Calculated properties

MAX-phase GaV2C, Sb_Ga, 1 in 8 by DFT (PBEsol) -> density of states within about 0.4 eV of the Fermi energy 0.600 states/eV per atom
AuNiPt4 [P4/mmm], neutral V_Pt (next to 4 Au and 8 Pt), 24-atom cell by DFT (PBEsol) -> density of states within about 0.4 eV of the Fermi energy 1.234 states/eV per atom, degree of spin polarisation around EF -15.07 %, total spin magnetic moment of the cell 5.318 μ_B, highest spin moment of any atom 0.880 μ_B
Pd2Au5Zn [Pbam], Ga substituting for Au (site 3 of 3), 1 in 20 by DFT (r2SCAN) -> density of states within about 0.4 eV of the Fermi energy 0.240 states/eV per atom
V3Nb2HfN6 [P3m1] by HSEsol -> density of states within about 0.4 eV of the Fermi energy 0.204 states/eV per atom
1T-VS2 [P-3m1] by DFT (LDA) -> density of states within about 0.4 eV of the Fermi energy 0.680 states/eV per atom, highest spin moment of any atom 0.000 μ_B
Pd2PtSc [P4/mmm], neutral V_Pd, 32-atom cell by BEEF-vdW -> density of states within about 0.4 eV of the Fermi energy 0.613 states/eV per atom
Al2Cu2Ca [I4/mmm], neutral V_Al (4-fold site), 30-atom cell by hybrid DFT (HSE06) -> density of states within about 0.4 eV of the Fermi energy 0.402 states/eV per atom
RhPtPd2Ga2 [Pmc21] by SG4 -> density of states within about 0.4 eV of the Fermi energy 0.498 states/eV per atom
Mo8W [I4/mmm], neutral V_Mo (next to 6 Mo and 2 W), 27-atom cell by hybrid DFT (HSE06) (remark: doubtful) -> density of states within about 0.4 eV of the Fermi energy 0.511 states/eV per atom
B1 PuSb, W_Pu, 6.25% W by DFT (r2SCAN) -> density of states within about 0.4 eV of the Fermi energy 1.259 states/eV per atom, degree of spin polarisation around EF 94.64 %, total spin magnetic moment of the cell 78.01 μ_B, highest spin moment of any atom 5.078 μ_B
SnPd8As2 [P-1] by hybrid DFT (HSE06) -> density of states within about 0.4 eV of the Fermi energy 0.287 states/eV per atom
Y8Sb3Te4 [C2/m], Bi_Sb (site 1 of 2), 1 in 6 by SOGGA -> density of states within about 0.4 eV of the Fermi energy 0.490 states/eV per atom
SnGa3Pt4Sr2 [P-4m2] by HISS -> density of states within about 0.4 eV of the Fermi energy 0.363 states/eV per atom
1T-SiTe2 [P-3m1], Se_Si, 25% Se by DFT (LDA) -> density of states within about 0.4 eV of the Fermi energy 0.432 states/eV per atom
Nb2PdTe4Se2 [Cm] by HISS -> density of states within about 0.4 eV of the Fermi energy 0.166 states/eV per atom
YSi2 [P6/mmm], Sn_Y, 1 in 8 by DFT (LDA) -> density of states within about 0.4 eV of the Fermi energy 0.504 states/eV per atom
Ga3Pt4YLa2 [C222] by DFT (r2SCAN) -> density of states within about 0.4 eV of the Fermi energy 0.587 states/eV per atom
TiWHf2C4 [R3m], Se_C (next to 3 Hf and 3 W), 1 in 16 by mBEEF -> density of states within about 0.4 eV of the Fermi energy 0.214 states/eV per atom
PdCoV2 [P4/mmm], Cd_Pd, 1 in 8 by SG4 -> density of states within about 0.4 eV of the Fermi energy 1.094 states/eV per atom
WV3 [Immm] by DFT (PBEsol) (remark: doubtful: it relaxed to a cell whose proportions differ from the given one's by over 8%) -> density of states within about 0.4 eV of the Fermi energy 1.284 states/eV per atom
Al5IrTi [P4/mmm], Ru_Ir, 1 in 4 by DFT (r2SCAN) -> density of states within about 0.4 eV of the Fermi energy 0.381 states/eV per atom
T′-phase CuLa2O4, Lu_La, 1 in 10 by vdW-DF2 -> density of states within about 0.4 eV of the Fermi energy 0.249 states/eV per atom
AuYSi [P63/mmc], neutral Au_Si, 24-atom cell by r2SCAN+D3(BJ)-ATM+SOC -> density of states within about 0.4 eV of the Fermi energy 0.441 states/eV per atom
MoTi3ZrC4 [Cm] by DFT (r2SCAN) -> density of states within about 0.4 eV of the Fermi energy 0.430 states/eV per atom, Ti4MoC4–Zr4MoC4 mixing energy (I4/m endmembers as reference) 40.74 meV/atom